{"formula": "silicon (100)-(2×1) with a single hydrogen on each dimer atom", "case": "etch step (*Si)2SiF2 + H2O2(g) → (*Si)SiF2(OH) + *Si(OH) (H2O2 breaking the Si-Si back bond; once the site has reacted with 1 HF), 1.18 nm² cell", "xc": "HSE06-D3(BJ)//r²SCAN+rVV10", "remark": "not checked against measurements", "reaction energy relative to the separated reactants [eV]": -4.67, "reaction energy ΔE = E(product) − E(separated reactants), most favorable site found [eV]": -4.90}
{"formula": "clean (100) surface of TiN", "case": "reaction BuCN → C5H8N* + H* (by C-H scission, with the H going to the surface's N; BuCN = pentanenitrile), 1.16 nm² cell", "xc": "rev-vdW-DF2//r²SCAN+rVV10", "remark": "not checked against measurements", "reaction energy with the products still adsorbed, referenced to the separated reactants [eV]": -0.24}
{"formula": "reaction of adsorbed WO2Cl2 with adsorbed BH2 to form adsorbed WO2Cl and BH2Cl on W(110)", "xc": "r²SCAN+rVV10//rev-vdW-DF2", "remark": "this method puts whole depositions too far uphill; a pose with a barely broken bond is lower", "energy change of the surface reaction, each species adsorbed on its own [eV]": 0.21}
{"formula": "SiF2CH3_ads → SiFCH3_ads + F_ads on silicon-terminated tetragonal WSi2(112)", "xc": "r²SCAN+rVV10//rev-vdW-DF2", "remark": "not checked against measurements", "energy change of the surface reaction, each species adsorbed on its own [eV]": -0.28}
{"formula": "Ru(cyclo[C(CHCH3)CHCHCHCHCH])(chd)* → Ru(chd)* + cyclo[C(CHCH3)CHCHCHCHCH]* on Ru(0001)", "case": "chd: 1,3-cyclohexadiene", "xc": "rev-vdW-DF2", "remark": "this method puts whole depositions too far uphill", "energy change of the surface reaction, each species adsorbed on its own [eV]": -0.40}
{"formula": "CH3N(CH3)CHCN(CH3)CH3* dissociation to CH3N(CH2)CHCN(CH3)CH3* + H* at the (0001) surface of cobalt", "xc": "r²SCAN+rVV10//rev-vdW-DF2", "remark": "not checked against measurements", "energy change of the surface reaction, each species adsorbed on its own [eV]": -0.11}
{"formula": "BBB_ads → B2_ads + B_ads on silicon-terminated TaSi2(10-12)", "xc": "r²SCAN+rVV10//rev-vdW-DF2", "remark": "not checked against measurements; the surface itself rearranges", "energy change of the surface reaction, each species adsorbed on its own [eV]": -0.07}
{"formula": "the reaction CH4* → CH3* + H* on Si-terminated HfSi(210) (axes b < c < a)", "xc": "optB88-vdW//rev-vdW-DF2", "remark": "not checked against measurements", "energy change of the surface reaction, each species adsorbed on its own [eV]": 0.64}
{"formula": "reaction cyclo[CH2CH2CH2CH2CH2CH2]* → cyclo[CH2CH2CH2CH2CH2CH]* + H* on Mo/N-terminated β-Mo2N(001)", "xc": "rev-vdW-DF2", "remark": "not checked against measurements", "energy change of the surface reaction, each species adsorbed on its own [eV]": -0.13}
{"formula": "the reaction CH3CH2CH3* → CH3CH2CH2* + H* on Ru/Si-terminated CsCl-type RuSi(110)", "xc": "RPBE//rev-vdW-DF2", "remark": "not checked against measurements", "energy change of the surface reaction, each species adsorbed on its own [eV]": 0.92}
{"formula": "SiHCl3_ads → SiHCl2_ads + Cl_ads on silicon-terminated NiSi2(111)", "xc": "optB88-vdW//rev-vdW-DF2", "remark": "not checked against measurements", "energy change of the surface reaction, each species adsorbed on its own [eV]": -0.90}
{"formula": "SiBr4* → SiBr3* + Br* on C49 TiSi2(021) (Si-terminated, a < c < b setting)", "xc": "r²SCAN+rVV10//rev-vdW-DF2", "remark": "not checked against measurements", "energy change of the surface reaction, each species adsorbed on its own [eV]": -1.52}
{"formula": "hydroxylated monoclinic HfO2(-111) bearing 2.3 μ1-OH, 2.3 bridging OH and 2.3 H2O per nm²", "case": "etch step *Hf + *OH + HF(g) + HF(g) → *Hf-F + HF(g) + H2O(g) (HF turning OH into H2O, with a second HF as the proton's relay), 1.31 nm² cell", "xc": "rev-vdW-DF2//r²SCAN+rVV10", "remark": "not checked against measurements", "ΔE (separated reactants → separated products) [eV]": -0.24, "minimum ΔE_rxn over the sites sampled (separated reactants → separated products) [eV]": -0.46}
{"formula": "the reaction CH3C(CH2)O* → CH3CO* + CH2* on Cu(111)", "xc": "r²SCAN+rVV10//rev-vdW-DF2", "remark": "not checked against measurements", "energy change of the surface reaction, each species adsorbed on its own [eV]": 1.53}
{"formula": "amorphous SiO2 surface bearing 4.1 OH groups per nm²", "case": "reaction O-H* + Si(nPr)Cl3 → O-Si(nPr)Cl2* + HCl (Si(nPr)Cl3 = trichloro(propyl)silane), 1.45 nm² cell", "xc": "ωB97M-V//r²SCAN+rVV10", "remark": "not checked against measurements; one patch of a glass that a learned potential made; the slab has a lower form", "reaction energy with the products still adsorbed, referenced to the separated reactants [eV]": -0.99, "reaction energy between isolated reactants and isolated products [eV]": -0.56, "annealed-surface reaction energy, separated reactants to separated products [eV]": -0.71, "gaseous product desorption energy [eV]": 0.43}
{"formula": "the reaction IrCl(CO)3* → IrCl(CO)2* + CO* on Ir(111)", "xc": "r²SCAN+rVV10//rev-vdW-DF2", "remark": "this method puts whole depositions too far uphill", "energy change of the surface reaction, each species adsorbed on its own [eV]": -0.60}
{"formula": "a-Si3N4 surface bearing 4.3 NH2 groups and 4.3 NH groups per nm²", "case": "reaction [CHO2]* + MoO2Cl2 → Cl* + [CHO2]MoO2Cl at a full inhibitor layer of HCOOH (bound by HCOOH + NH2* → CHO2* + NH3; 4.3 per nm²), less one molecule per cell,, 1.16 nm² cell", "xc": "ωB97M-V//r²SCAN+rVV10", "remark": "not checked against measurements; its edge-sharing tetrahedra may be unusually reactive; one patch of a glass that a learned potential made; the separated products may be too high; the slab has a lower form", "reaction energy between isolated reactants and isolated products [eV]": 0.56}
{"formula": "reaction dmap* + HI* → Hdmap* + I* on Ni(111)", "case": "Hdmap: 1-dimethylamino-2-propanol, dmap: 1-dimethylamino-2-propoxide", "xc": "r²SCAN+rVV10//rev-vdW-DF2", "remark": "not checked against measurements", "energy change of the surface reaction, each species adsorbed on its own [eV]": -1.02}
{"formula": "H-covered Si0.5Ge0.5(100)-(2×1) in which both atoms of every dimer carry one H each", "case": "reaction Ge-H* + SiMe3(NMe2) → Ge-SiMe3* + HNMe2 (SiMe3(NMe2) = (dimethylamino)trimethylsilane), 1.22 nm² cell", "xc": "optB88-vdW//r²SCAN+rVV10", "remark": "not checked against measurements; one random arrangement of the alloy", "reaction energy with the products still adsorbed, referenced to the separated reactants [eV]": -0.57, "reaction energy between isolated reactants and isolated products [eV]": -0.18, "gaseous product desorption energy [eV]": 0.40}
{"formula": "Si4O5N2 in non-crystalline form", "case": "reaction Si-O + NH3 → Si-NH2 + H-O of one molecule with one Si-O bond, lowest found in a search over such bonds", "xc": "r²SCAN+rVV10", "remark": "this method missed its lab check on reaction energies; a learned potential made the glass", "ΔrE relative to the infinitely separated molecule and glass, negative if exoergic [eV]": -0.66}
{"formula": "hydroxylated m-ZrO2(-111) with 4.5 bridging OH/nm²", "case": "reaction O-[C3H9Si]* + Hf(NMe2)4 → O-Hf(NMe2)3* + [C3H9Si]NMe2 (Hf(NMe2)4 = tetrakis(dimethylamido)hafnium) at a full inhibitor layer of (dimethylamino)trimethylsilane (bound by SiMe3(NMe2) + H* → SiC3H9* + C2H7N; 3.0 per nm²), less one molecule per cell,, 1.33 nm² cell", "xc": "HSE06-D3(BJ)//r²SCAN+rVV10", "remark": "not checked against measurements", "reaction energy with the products still adsorbed, referenced to the separated reactants [eV]": -0.06}
{"formula": "the reaction MoH2* → MoH* + H* on Mo(111)", "xc": "optB88-vdW//rev-vdW-DF2", "remark": "this method puts whole depositions too far uphill", "energy change of the surface reaction, each species adsorbed on its own [eV]": 0.12}
{"formula": "amorphous TiO2 surface bearing 4.1 OH groups per nm²", "case": "reaction [C4H11O3P]* + Ru(tmm)(CO)3 → [C4H11O3P]Ru(tmm)(CO)2* + CO (Ru(tmm)(CO)3 = tricarbonyl(trimethylenemethane)ruthenium) at a full inhibitor layer of butylphosphonic acid (bound by BuPO3H2 + OH* → PC4H10O3* + H2O; 3.4 per nm²), 1.46 nm² cell", "xc": "rev-vdW-DF2//r²SCAN+rVV10", "remark": "not checked against measurements; one patch of a glass that a learned potential made; the separated products may be too high", "reaction energy between isolated reactants and isolated products [eV]": 0.92}
{"formula": "clean (111) surface of rhodium", "case": "reaction HfCl4 → HfCl3* + Cl*, 0.99 nm² cell", "xc": "r²SCAN+rVV10", "remark": "not checked against measurements; r2SCAN+rVV10's magnetism here may be an artefact", "reaction energy with the products still adsorbed, referenced to the separated reactants [eV]": -2.58}